Computed values

amorphous oxide with a metal composition of In:Ga:Zn = 5:1:6, O atom (bonded to 1 In, 1 Ga and 1 Zn; 2.74 Å from the defect) at an O vacancy holding one H (charge -1; as H on metal; the missing O was bonded to 4 Zn; nearest metals Zn at 1.8 Å, Zn at 1.9 Å, Zn at 2.1 Å, Zn at 2.1 Å and Ga at 3.5 Å) | r2SCAN meta-GGA (remark: such values missed their lab check; a learned potential made the glass; it may ionize in a larger cell; metals trap two of the electrons, and in HSE06 such forms are almost never as stable as charge +1) | ¹⁷O quadrupolar coupling constant C_Q: 4.05 MHz | asymmetry parameter of the nuclear quadrupole interaction: 0.44
gallium zinc oxide (amorphous, 5 Ga per 1 Zn), O atom (bonded to 3 Ga; 2.47 Å from the defect) at an O vacancy (charge +2; the missing O was bonded to 3 Ga; nearest metals Ga at 2.3 Å, Ga at 2.3 Å, Ga at 2.9 Å, Ga at 3.0 Å and Zn at 3.3 Å) | r2SCAN meta-GGA (remark: such values missed their lab check; a learned potential made the glass; includes a lasting rearrangement of the glass) | ¹⁷O quadrupolar coupling constant C_Q: 5.80 MHz | asymmetry parameter of the nuclear quadrupole interaction: 0.31
gallium zinc oxide (amorphous, 2 Ga per 1 Zn), O atom (bonded to 2 Ga and 1 Zn; 2.77 Å from the defect) at interstitial H (charge -1; as a hydroxyl; nearest metals Zn at 2.2 Å, Zn at 2.5 Å, Ga at 2.5 Å, Ga at 2.7 Å and Ga at 2.7 Å) | LAK on r²SCAN geometries (remark: such values missed their lab check; a learned potential made the glass; the structure isn't a minimum in HSE06; metals trap two of the electrons; includes a lasting rearrangement of the glass) | ¹⁷O quadrupolar coupling constant C_Q: -3.85 MHz
indium zinc oxide (amorphous, 5 In per 1 Zn), O atom (bonded to 2 In and 1 Zn; 3.18 Å from the defect) at an O vacancy (charge +2; the missing O was bonded to 3 In; nearest metals In at 2.3 Å, In at 2.5 Å, In at 3.2 Å, In at 3.6 Å and In at 3.7 Å) | LAK on r²SCAN geometries (remark: such values missed their lab check; a learned potential made the glass; includes a lasting rearrangement of the glass) | ¹⁷O quadrupolar coupling constant C_Q: 3.20 MHz
amorphous In-Ga-Zn oxide (In:Ga:Zn = 1:3:2), O atom (bonded to 3 Ga; 1.78 Å from the defect) at an O vacancy (charge +2; the missing O was bonded to 3 Ga; nearest metals Ga at 1.9 Å, Ga at 2.1 Å, Ga at 2.4 Å, Ga at 3.3 Å and Ga at 3.3 Å) | LAK on r²SCAN geometries (remark: such values missed their lab check; a learned potential made the glass; includes a lasting rearrangement of the glass) | ¹⁷O quadrupolar coupling constant C_Q: 5.68 MHz
amorphous In-Zn oxide (In:Zn = 1:1), O atom (bonded to 1 In and 3 Zn; 3.34 Å from the defect) at interstitial H (charge -1; as a hydroxyl; nearest metals In at 2.2 Å, Zn at 2.3 Å, Zn at 2.3 Å, Zn at 2.5 Å and Zn at 2.8 Å) | r2SCAN meta-GGA (remark: such values missed their lab check; a learned potential made the glass; it may ionize in a larger cell; metals trap two of the electrons, and in HSE06 such forms are almost never as stable as charge +1) | ¹⁷O quadrupolar coupling constant C_Q: 2.64 MHz | asymmetry parameter of the nuclear quadrupole interaction: 0.23
amorphous oxide with a metal composition of In:Ga:Zn = 3:2:1, O atom (bonded to 3 In and 1 Zn; 3.10 Å from the defect) at interstitial H (charge -1; as H on metal; nearest metals In at 1.8 Å, Zn at 2.1 Å, Ga at 2.7 Å, Zn at 3.1 Å and Ga at 3.5 Å) | r2SCAN meta-GGA (remark: such values missed their lab check; a learned potential made the glass; usually not the lowest form at this charge) | ¹⁷O quadrupolar coupling constant C_Q: 2.49 MHz | asymmetry parameter of the nuclear quadrupole interaction: 0.81
amorphous oxide with a metal composition of In:Ga:Zn = 1:1:2, O atom (bonded to 2 In and 1 Zn; 3.37 Å from the defect) at an O vacancy holding one H (charge +1; as H on metal; the missing O was bonded to 2 In and 2 Zn; nearest metals Zn at 1.7 Å, In at 2.2 Å, In at 2.5 Å, Zn at 2.7 Å and Ga at 3.2 Å) | r2SCAN meta-GGA (remark: such values missed their lab check; a learned potential made the glass) | ¹⁷O quadrupolar coupling constant C_Q: 4.38 MHz | asymmetry parameter of the nuclear quadrupole interaction: 0.75
amorphous Ga2O3, O atom (bonded to 3 Ga; 2.96 Å from the defect) at an O vacancy (charge +2; the missing O was bonded to 3 Ga; nearest metals Ga at 1.4 Å, Ga at 2.0 Å, Ga at 2.3 Å, Ga at 2.7 Å and Ga at 3.3 Å) | LAK on r²SCAN geometries (remark: such values missed their lab check; a learned potential made the glass) | ¹⁷O quadrupolar coupling constant C_Q: 4.61 MHz
amorphous In-Ga-Zn oxide (In:Ga:Zn = 3:1:1), O atom (bonded to 4 In at 2.13 to 2.25 Å), defect-free, quenched sample 8 | r²SCAN with semicore states (remark: such values missed their lab check; a learned potential made the glass; the sign means little, as η is near 1) | ¹⁷O quadrupolar coupling constant C_Q: 2.67 MHz
amorphous In-Ga-Zn oxide (In:Ga:Zn = 1:4:1), O atom (bonded to 2 In, 1 Ga and 1 Zn at 1.94 to 2.17 Å), defect-free, quenched sample 4 | LAK on r²SCAN geometries (remark: such values missed their lab check; a learned potential made the glass) | ¹⁷O quadrupolar coupling constant C_Q: -2.91 MHz
indium zinc oxide (amorphous, 1 In per 2 Zn), O atom (bonded to 1 In and 3 Zn; 2.54 Å from the defect) at an O vacancy holding one H (charge -1; as H on metal; the missing O was bonded to 2 In and 2 Zn; nearest metals Zn at 1.9 Å, In at 1.9 Å, Zn at 2.4 Å, In at 2.6 Å and Zn at 3.0 Å) | r2SCAN meta-GGA (remark: such values missed their lab check; a learned potential made the glass; it may ionize in a larger cell; metals trap two of the electrons, and in HSE06 such forms are almost never as stable as charge +1) | ¹⁷O quadrupolar coupling constant C_Q: 2.87 MHz | asymmetry parameter of the nuclear quadrupole interaction: 0.84
amorphous oxide with a metal composition of In:Ga:Zn = 5:1:3, O atom (bonded to 2 In and 1 Ga at 1.87 to 2.14 Å), defect-free, quenched sample 6 | r²SCAN with semicore states (remark: such values missed their lab check; a learned potential made the glass) | ¹⁷O quadrupolar coupling constant C_Q: 2.93 MHz
amorphous oxide with a metal composition of In:Ga:Zn = 1:3:6, O atom (bonded to 1 Ga and 2 Zn; 2.68 Å from the defect) at an O vacancy holding one H (charge -1; as H on metal; the missing O was bonded to 4 Zn; nearest metals Zn at 1.6 Å, Zn at 1.8 Å, Zn at 1.8 Å, Zn at 2.3 Å and Zn at 3.1 Å) | r2SCAN meta-GGA (remark: such values missed their lab check; a learned potential made the glass; metals trap two of the electrons, and in HSE06 such forms are almost never as stable as charge +1) | ¹⁷O quadrupolar coupling constant C_Q: 3.50 MHz | asymmetry parameter of the nuclear quadrupole interaction: 0.42
amorphous In2O3, O atom (bonded to 4 In; 2.55 Å from the defect) at interstitial H (charge +1; as a hydroxyl; nearest metals In at 2.4 Å, In at 2.6 Å, In at 2.7 Å, In at 2.9 Å and In at 3.0 Å) | r2SCAN meta-GGA (remark: such values missed their lab check; a learned potential made the glass) | ¹⁷O quadrupolar coupling constant C_Q: -1.62 MHz | asymmetry parameter of the nuclear quadrupole interaction: 0.48
gallium zinc oxide (amorphous, 1 Ga per 1 Zn), O atom (bonded to 2 Ga and 1 Zn; 3.99 Å from the defect) at interstitial H (charge +1; as a hydroxyl; nearest metals Ga at 2.3 Å, Ga at 2.3 Å, Zn at 2.4 Å, Ga at 2.7 Å and Zn at 3.0 Å) | LAK on r²SCAN geometries (remark: such values missed their lab check; a learned potential made the glass; includes a lasting rearrangement of the glass) | ¹⁷O quadrupolar coupling constant C_Q: 3.95 MHz
indium gallium oxide (amorphous, 1 In per 5 Ga), O atom (neighbours Ga at 1.83 Å (which has 3 O), Ga at 1.90 Å (4 O), In at 2.15 Å (5 O); 3.0 Å from the defect) at an O vacancy holding one H (charge +1; as H on metal; the missing O was bonded to 3 Ga; nearest metals Ga at 1.9 Å, Ga at 2.2 Å, Ga at 2.5 Å, Ga at 3.4 Å and Ga at 3.4 Å) | HSE06 on r²SCAN geometries (remark: such values missed their lab check; a learned potential made the glass; includes a lasting rearrangement of the glass) | ¹⁷O quadrupolar coupling constant C_Q: 4.50 MHz | asymmetry parameter of the nuclear quadrupole interaction: 0.69
amorphous In-Ga oxide (In:Ga = 1:2), O atom (bonded to 4 In; to 3 In without the defect; 3.28 Å from the defect) at an O vacancy (charge +2; the missing O was bonded to 2 In and 1 Ga; nearest metals Ga at 2.2 Å, In at 2.5 Å, Ga at 2.5 Å, In at 2.9 Å and In at 3.5 Å) | r2SCAN meta-GGA (remark: such values missed their lab check; a learned potential made the glass) | ¹⁷O quadrupolar coupling constant C_Q: -3.36 MHz | asymmetry parameter of the nuclear quadrupole interaction: 0.54
amorphous In-Zn oxide (In:Zn = 1:3), O atom (bonded to 4 Zn; 2.51 Å from the defect) at an O vacancy with one H 2.2 Å away (charge -1; as H on metal; the missing O was bonded to 1 In and 3 Zn; the metals nearest to the vacant site are Zn at 1.6 Å, In at 1.9 Å, Zn at 2.1 Å, Zn at 2.2 Å and Zn at 3.2 Å) | HSE06 on r²SCAN geometries (remark: such values missed their lab check; a learned potential made the glass; the structure isn't a minimum in HSE06; it may ionize in a larger cell; metals trap two of the electrons, and in HSE06 such forms are almost never as stable as charge +1) | ¹⁷O quadrupolar coupling constant C_Q: 2.74 MHz
amorphous oxide with a metal composition of In:Ga:Zn = 10:1:1, O atom (bonded to 4 In; 3.75 Å from the defect) at an O vacancy holding one H (charge -1; as H on metal; the missing O was bonded to 4 In; nearest metals In at 1.7 Å, In at 1.9 Å, In at 2.6 Å, In at 2.6 Å and In at 4.0 Å) | r2SCAN meta-GGA (remark: such values missed their lab check; a learned potential made the glass; it may ionize in a larger cell; metals trap two of the electrons, and in HSE06 such forms are almost never as stable as charge +1) | ¹⁷O quadrupolar coupling constant C_Q: -3.20 MHz | asymmetry parameter of the nuclear quadrupole interaction: 0.53
gallium zinc oxide (amorphous, 1 Ga per 2 Zn), O atom (bonded to 1 Ga and 3 Zn; 3.82 Å from the defect) at an O vacancy (charge +2; the missing O was bonded to 1 Ga and 3 Zn; nearest metals Zn at 2.3 Å, Zn at 2.4 Å, Zn at 2.7 Å, Ga at 3.0 Å and Ga at 3.5 Å) | r2SCAN meta-GGA (remark: such values missed their lab check; a learned potential made the glass) | ¹⁷O quadrupolar coupling constant C_Q: -2.08 MHz | asymmetry parameter of the nuclear quadrupole interaction: 0.10
amorphous In-Ga oxide (In:Ga = 2:1), O atom (bonded to 2 In and 1 Ga; 3.87 Å from the defect) (the lower in coupling of 2 such) at interstitial H (charge +1; as a hydroxyl; nearest metals In at 2.5 Å, In at 2.6 Å, In at 2.7 Å, In at 2.7 Å and Ga at 3.2 Å) | HSE06 on r²SCAN geometries (remark: such values missed their lab check; a learned potential made the glass; the sign means little, as η is near 1) | ¹⁷O quadrupolar coupling constant C_Q: 4.60 MHz
amorphous oxide with a metal composition of In:Ga:Zn = 1:1:4, O atom (bonded to 1 Ga and 3 Zn; 3.88 Å from the defect) at interstitial H (charge -1; as a hydroxyl; nearest metals Zn at 2.4 Å, Ga at 2.6 Å, Zn at 2.6 Å, Ga at 2.7 Å and Zn at 2.8 Å) | r2SCAN meta-GGA (remark: such values missed their lab check; a learned potential made the glass; the structure isn't a minimum in HSE06; it may ionize in a larger cell; metals trap two of the electrons, and in HSE06 such forms are almost never as stable as charge +1; includes a lasting rearrangement of the glass) | ¹⁷O quadrupolar coupling constant C_Q: -2.23 MHz | asymmetry parameter of the nuclear quadrupole interaction: 0.52
indium gallium oxide (amorphous, 1 In per 1 Ga), O atom (bonded to 2 In and 1 Ga; 3.74 Å from the defect) at an O vacancy holding one H (charge -1; as H on metal; the missing O was bonded to 2 In and 1 Ga; nearest metals Ga at 1.5 Å, In at 1.8 Å, In at 2.3 Å, Ga at 3.0 Å and Ga at 3.3 Å) | HSE06 on r²SCAN geometries (remark: such values missed their lab check; a learned potential made the glass; it may ionize in a larger cell; metals trap two of the electrons, and in HSE06 such forms are almost never as stable as charge +1) | ¹⁷O quadrupolar coupling constant C_Q: 6.15 MHz
amorphous In-Ga oxide (In:Ga = 3:1), O atom (bonded to 2 In and 1 Ga; to 3 In and 1 Ga without the defect; 3.39 Å from the defect) at interstitial H (charge +1; as a hydroxyl; nearest metals Ga at 2.4 Å, In at 2.6 Å, In at 2.7 Å, In at 2.8 Å and In at 3.1 Å) | LAK on r²SCAN geometries (remark: such values missed their lab check; a learned potential made the glass) | ¹⁷O quadrupolar coupling constant C_Q: 3.03 MHz
amorphous oxide with a metal composition of In:Ga:Zn = 4:1:1, O atom (bonded to 4 In; 3.81 Å from the defect) (the lower in coupling of 2 such) at an O vacancy holding one H (charge -1; as H on metal; the missing O was bonded to 1 In and 2 Ga; nearest metals Ga at 1.6 Å, In at 1.7 Å, Ga at 2.1 Å, In at 3.5 Å and In at 3.6 Å) | r2SCAN meta-GGA (remark: such values missed their lab check; a learned potential made the glass; it may ionize in a larger cell; metals trap two of the electrons, and in HSE06 such forms are almost never as stable as charge +1) | ¹⁷O quadrupolar coupling constant C_Q: -1.89 MHz | asymmetry parameter of the nuclear quadrupole interaction: 0.72
indium zinc oxide (amorphous, 1 In per 5 Zn), O atom (bonded to 1 In and 3 Zn; 2.97 Å from the defect) at an O vacancy holding two H (charge +2; as one H on metal and a hydroxyl; the missing O was bonded to 4 Zn; nearest metals Zn at 1.9 Å, Zn at 2.0 Å, Zn at 2.2 Å, Zn at 2.4 Å and Zn at 2.7 Å) | LAK on r²SCAN geometries (remark: such values missed their lab check; a learned potential made the glass; the sign means little, as η is near 1) | ¹⁷O quadrupolar coupling constant C_Q: 2.21 MHz
gallium zinc oxide (amorphous, 1 Ga per 5 Zn), O atom (bonded to 1 Ga and 3 Zn at 1.89 to 2.08 Å), defect-free, quenched sample 5 | LAK on r²SCAN geometries (remark: such values missed their lab check; a learned potential made the glass) | ¹⁷O quadrupolar coupling constant C_Q: -2.95 MHz
amorphous oxide with a metal composition of In:Ga:Zn = 2:3:1, O atom (bonded to 1 In, 1 Ga and 2 Zn; 3.37 Å from the defect) at an O vacancy holding one H (charge +1; as H on metal; the missing O was bonded to 1 In, 1 Ga and 1 Zn; nearest metals In at 1.7 Å, Zn at 2.1 Å, Ga at 2.4 Å, In at 3.2 Å and In at 3.4 Å) | r2SCAN meta-GGA (remark: such values missed their lab check; a learned potential made the glass; includes a lasting rearrangement of the glass; the sign means little, as η is near 1) | ¹⁷O quadrupolar coupling constant C_Q: -2.21 MHz | asymmetry parameter of the nuclear quadrupole interaction: 0.94
amorphous In-Ga-Zn oxide (In:Ga:Zn = 2:1:2), O atom (bonded to 2 In and 1 Ga; 3.26 Å from the defect) at interstitial H (charge -1; as a hydroxyl; nearest metals In at 2.6 Å, In at 2.7 Å, Ga at 2.7 Å, In at 2.8 Å and In at 3.0 Å) | LAK on r²SCAN geometries (remark: such values missed their lab check; a learned potential made the glass; it may ionize in a larger cell; metals trap two of the electrons, and in HSE06 such forms are almost never as stable as charge +1; includes a lasting rearrangement of the glass) | ¹⁷O quadrupolar coupling constant C_Q: 4.18 MHz
amorphous oxide with a metal composition of In:Ga:Zn = 2:1:3, O atom (bonded to 4 In at 2.08 to 2.40 Å), defect-free, quenched sample 6 | r²SCAN with semicore states (remark: such values missed their lab check; a learned potential made the glass) | ¹⁷O quadrupolar coupling constant C_Q: -2.35 MHz
amorphous oxide with a metal composition of In:Ga:Zn = 1:2:1, O atom (bonded to 1 In and 2 Ga at 1.86 to 2.21 Å), defect-free, quenched sample 6 | r²SCAN with semicore states (remark: such values missed their lab check; a learned potential made the glass) | ¹⁷O quadrupolar coupling constant C_Q: 4.48 MHz